DFT results

According to DFT-PBEsol, cubic ZnS (ε_biax = +1.6% in the (001) plane) (remark: doubtful) has a strain normal to the (001) plane of -1.996 %.